Simulation summary

Within PET-OMat-S (machine-learned potential), NiAs-type ScTe is found to have a cell volume per atom of 26 Å³ per atom. Within GGA-PBEsol, Hf4Sb2AsP (P-3m1, #164) is found to have a formation energy of -1.0 eV atom⁻¹. Within r²SCAN, BeHg4Te5 (I-4, #82) ((001) plane strained biaxially by +0.8%) is found to have a strain perpendicular to the (001) plane of -0.994 %. IrRuZnGa (F-43m, #216) ((110) plane strained biaxially by +1%) was studied in r²SCAN, where its cell volume per atom equals 14 Å³ per atom. Within GGA-PBEsol, Fe3In2B2 (Cmmm, #65) (AFM stacking of FM (100) layers) is found to have a net magnetic moment μ of 0.0 μ_B/atom. C6H22Br4N2Sn (P-1, #2) was studied in HSE06+D3(BJ), where its cell volume per atom equals 11 Å³ per atom. Within LDA, beta-O ((0001) plane strained biaxially by +1%) is found to have a cell volume per atom of 15 Å³ per atom. Within GGA-PBEsol, MnCoSn2 (P6/mmm, #191) (↑↑↓ spin order) is found to have an avg. NN distance rNN of 2.599 angstrom. Ti6InBi (Pm-3, #200) was studied in r2SCAN+rVV10 (remark: doubtful: it includes the strain energy of another functional's geometry), where its formation energy equals -0.2 eV atom⁻¹. Within GGA-PBEsol, Rh4NiCu5 (P3m1, #156) is found to have a cell volume per atom of 12 Å³ per atom. Within PET-OMat-S (machine-learned potential), ScTiPd6 (P4/mmm, #123) is found to have a cell volume per atom of 16 Å³ per atom. Within GGA-PBEsol, Ba4AlInSn2Sb2 (Pm) is found to have a DOS within ~0.2 eV of EF of 0.130 states/eV per atom. Ti2Br5Cl (Amm2, #38) was studied in r²SCAN, where its calculated band gap equals 0.5 eV. NaBCl4 (Cmcm) was studied in r²SCAN, where its cell volume per atom equals 24 Å³ per atom. Within LDA, CF3I (Cmce, #64) is found to have a calculated band gap of 3.4 eV. Within HSE, HfV3SiC2 (Cmcm) is found to have a cell volume per atom of 12 Å³ per atom. Within r²SCAN, TaW4MoAs6 (P3m1, #156) (ε_[0001] = -0.8%, uniaxial) is found to have a cell length a of 3.069 angstrom, a c lattice constant of 26.09 angstrom, a calculated density of 11.41 g/cm³, an avg. NN distance rNN of 2.513 angstrom, a d_min(W–first shell) of 2.506 angstrom and a longest W–neighbour distance in the first coordination sphere of 2.537 angstrom. Within r²SCAN, MoCuO4 (Cmmm, #65) is found to have a compression modulus of 113 GPa. As measured, MoCuO4 (γ, P-1) has a bulk modulus of 68 GPa (third-order Birch-Murnaghan fit, B' = 3.1, high-pressure powder XRD). Mg2Pb2S2TeSe (Pm, #6) was studied in GGA-PBEsol, where its electron effective mass m* equals 0.53 mₑ. Within r²SCAN, Pd6Te (R-3m, #166) is found to have a reflectance at 589 nm of 61.20 %, a refractive index at 589 nm of 2.287, an absorption index k at 589 nm of 3.574, a refractive index at 193 nm of 1.621 and an absorption index k at 193 nm of 1.649. NaSnF2Br (P21/m) was studied in r²SCAN, where its electron effective mass m* equals 0.75 mₑ. Within HSE, CsVSb (P4/nmm, #129) is found to have a calculated band gap of 0.0 eV. In2AgAu3Sn3 (P3m1, #156) was studied in GGA-PBEsol, where its compression modulus equals 80 GPa. C25H23NS (C2, #5) was studied in rVV10 (remark: doubtful), where its electron effective mass m* equals 2.05 mₑ.